Computed values

Calculations on Ba1 Pd2 Sn2 (space group P21/m) with r²SCAN yield a principal EFG component Vzz at the Ba site of 1.43 ×10²¹ V/m², an electric field gradient asymmetry η at the barium nucleus of 0.50, a magnitude of the Ba quadrupole coupling constant of 8.17 MHz and a highest nuclear quadrupole resonance frequency of barium of 4.25 MHz.

Calculations on Ga4 S7 Sn1 (space group Pc) with r²SCAN yield a principal EFG component Vzz at the Sn site of -15.0 ×10²¹ V/m² and an electric field gradient asymmetry η at the tin nucleus of 0.52.

With r2SCAN+rVV10, we obtain for AgBrCl6 (space group P-1) a principal EFG component Vzz at the Ag site of -7.01 ×10²¹ V/m², an electric field gradient asymmetry η at the silver nucleus of 0.21, a principal EFG component Vzz at the Br site of -109 ×10²¹ V/m², an electric field gradient asymmetry η at the bromine nucleus of 0.01, a magnitude of the Br quadrupole coupling constant of 812 MHz and a highest nuclear quadrupole resonance frequency of bromine of 406 MHz.

Calculations on Ba10SrCa6 (space group C2/m) with r²SCAN yield a principal EFG component Vzz at the Sr site of -3.05 ×10²¹ V/m², an electric field gradient asymmetry η at the strontium nucleus of 0.97, a magnitude of the Sr quadrupole coupling constant of 22.5 MHz and a highest nuclear quadrupole resonance frequency of strontium of 3.44 MHz.

With r²SCAN, we obtain for MoCr2Si (space group Ama2) a principal EFG component Vzz at the Mo site of 5.90 ×10²¹ V/m², an electric field gradient asymmetry η at the molybdenum nucleus of 0.58, a magnitude of the Mo quadrupole coupling constant of 3.14 MHz, a highest nuclear quadrupole resonance frequency of molybdenum of 0.889 MHz, a principal EFG component Vzz at the Si site of 1.09 ×10²¹ V/m² and an electric field gradient asymmetry η at the silicon nucleus of 0.44.

Calculations on NbVFe (space group Imma) with r²SCAN yield a principal EFG component Vzz at the Nb site of -0.97 ×10²¹ V/m², an electric field gradient asymmetry η at the niobium nucleus of 0.77, a magnitude of the Nb quadrupole coupling constant of 7.51 MHz, a highest nuclear quadrupole resonance frequency of niobium of 1.19 MHz, a principal EFG component Vzz at the V site of -1.03 ×10²¹ V/m² and an electric field gradient asymmetry η at the vanadium nucleus of 0.14.

With r²SCAN, we obtain for Rb2PbSi2O7 (space group C2/c) a principal EFG component Vzz at the Si site of 2.51 ×10²¹ V/m² and an electric field gradient asymmetry η at the silicon nucleus of 0.40.

With r²SCAN, we obtain for B1 Pd6 Y2 (space group Fm-3m) a principal EFG component Vzz at the Y site of 0.00 ×10²¹ V/m², a principal EFG component Vzz at the Pd site of -7.14 ×10²¹ V/m², an electric field gradient asymmetry η at the palladium nucleus of 0.00, a magnitude of the Pd quadrupole coupling constant of 114 MHz, a highest nuclear quadrupole resonance frequency of palladium of 34.2 MHz and a principal EFG component Vzz at the B site of 0.00 ×10²¹ V/m².